Computed values

With r2SCAN, we obtain for LaPt3Ge2 (space group P63/mmc) an interband ε2 (0.5 eV) of 74, an interband ε2 (0.75 eV) of 43, an interband ε2 (1 eV) of 29, an interband ε2 (1.25 eV) of 17, an interband ε2 (1.5 eV) of 12 and an interband ε2 (2 eV) of 12. With r2SCAN, we obtain for Sr4Pd3P (space group #25) an interband ε2 (0.5 eV) of 26, an interband ε2 (0.75 eV) of 40, an interband ε2 (1 eV) of 20, an interband ε2 (1.25 eV) of 14, an interband ε2 (1.5 eV) of 11 and an interband ε2 (2 eV) of 9.4. Calculations on Ni3Pt2Zn4 (space group #12) with r2SCAN yield an interband ε2 (0.5 eV) of 75, an interband ε2 (0.75 eV) of 48, an interband ε2 (1 eV) of 37, an interband ε2 (1.25 eV) of 31, an interband ε2 (1.5 eV) of 25 and an interband ε2 (2 eV) of 17. With r2SCAN, we obtain for CaPd15Bi4 (space group #123) an interband ε2 (3 eV) of 12 and an interband ε2 (5 eV) of 6.9. Calculations on Hf6CoBi2 (space group #189) with r2SCAN yield an interband ε2 (0.5 eV) of 37, an interband ε2 (0.75 eV) of 31, an interband ε2 (1 eV) of 26, an interband ε2 (1.25 eV) of 28, an interband ε2 (1.5 eV) of 27 and an interband ε2 (2 eV) of 19. Calculations on Ca3PtAu2 (space group #65) with r2SCAN yield an interband ε2 (3 eV) of 5.6 and an interband ε2 (5 eV) of 4.7. Calculations on CaEuCu2Sb2 (space group #164) with r2SCAN yield an interband ε2 (0.5 eV) of 7.2, an interband ε2 (0.75 eV) of 7.4, an interband ε2 (1 eV) of 4.4, an interband ε2 (1.25 eV) of 2.0, an interband ε2 (1.5 eV) of 2.9 and an interband ε2 (2 eV) of 18. With r2SCAN, we obtain for AuInAl (space group #129) an interband ε2 (0.5 eV) of 43, an interband ε2 (0.75 eV) of 28, an interband ε2 (1 eV) of 18, an interband ε2 (1.25 eV) of 12, an interband ε2 (1.5 eV) of 9.2 and an interband ε2 (2 eV) of 10.